{"compound": "Zn9Se8", "space_group": "No. 225", "method": "HSE06", "calculated band gap [eV]": 0.0}
{"compound": "cyclododecasulfur (elemental sulfur)", "system": "+1.6% biaxial strain in the (010) plane", "method": "HSE06+D3(BJ)", "calculated band gap [eV]": 3.2, "measured": "unstrained S (Fddd): band gap = 2.65 eV (298 K)"}
{"compound": "CI3F", "space_group": "No. 62", "system": "at 4.5 GPa", "method": "r²SCAN+rVV10", "calculated band gap [eV]": 1.8}
{"compound": "AuNiP", "space_group": "No. 129", "system": "on the lattice of RhNiP", "method": "HSEsol", "calculated band gap [eV]": 0.0}
{"compound": "CdI3", "space_group": "No. 5", "method": "mBEEF", "calculated band gap [eV]": 2.3}
{"compound": "PAt3", "space_group": "R-3", "system": "-0.75% biaxial strain in the (0001) plane", "method": "HSE06+D3(BJ)", "calculated band gap [eV]": 2.2}
{"compound": "Pb3Si5C6Ge2", "space_group": "No. 156", "system": "on the lattice of Sn3Si5C6Ge2", "method": "HSE06", "calculated band gap [eV]": 0.0}
{"compound": "V5Mo3", "space_group": "No. 123", "system": "-1.2% uniaxial strain along [001]", "method": "r2SCAN", "calculated band gap [eV]": 0.0}